Formula & Symmetry & Functional & Heat of formation [eV per atom] & experiment \\
\hline
InIrLaO6 & P-31c, no. 163 & r²SCAN & -1.87 & - \\
BaCoF6Na & P21/c, no. 14 & r²SCAN+U & -3.07 & - \\
Ba20IrO48Ru11 & Pm, no. 6 & r²SCAN & -2.21 & - \\
Mn2S4Y & P-1, no. 2 & r²SCAN & -1.43 & - \\
GeLaY & I4/mmm, no. 139 & r²SCAN & -0.77 & - \\
B2 BrTl & - & r²SCAN+rVV10 & -0.95 & formation enthalpy -172 kJ/mol (298 K) \\
CuGa3In & P21/m, no. 11 & r²SCAN & 0.02 & - \\
La4RhPtAu2 & P2/m & r²SCAN & -0.94 & - \\
HfMgN4Nb2 & P2/m, no. 10 & r²SCAN & -1.42 & - \\
Au3Ni2Zn4 & C2/m, no. 12 & r²SCAN & -0.18 & - \\
Co3Ga3V2 & Immm, no. 71 & r²SCAN & -0.21 & - \\
FePtRh2 & Pmm2, no. 25 & r²SCAN & -0.12 & - \\
C9H5ClCrO3 & P212121 & r²SCAN+rVV10 & -0.30 & - \\
AgCl6K2V & C2/m, no. 12 & r²SCAN+U+rVV10 & -1.63 & - \\
Ba2O6SbSr & R-3, no. 148 & r²SCAN & -2.47 & - \\
AsBr2Cs5S4 & Amm2, no. 38 & r²SCAN+rVV10 & -1.34 & - \\
C13H16O2 & C2, no. 5 & r²SCAN+rVV10 & -0.19 & - \\
BiSe4TbTl2 & P2/m, no. 10 & r²SCAN+rVV10 & -1.05 & - \\
La5Ru3Zn2 & I213 & r²SCAN & -0.39 & - \\
Ga2IrPtSr & P4/nmm, no. 129 & r²SCAN & -0.77 & - \\
Ag3Ga3Sr & P21/m, no. 11 & r²SCAN & -0.21 & - \\
Rb4PbBr6 & R-3c & r²SCAN+rVV10 & -1.75 & - \\
Bi2Pb6Po2S7 & R-3m, no. 166 & r²SCAN+rVV10 & -0.55 & - \\
ErLi2Se4Y & P2/m, no. 10 & r²SCAN & -1.96 & - \\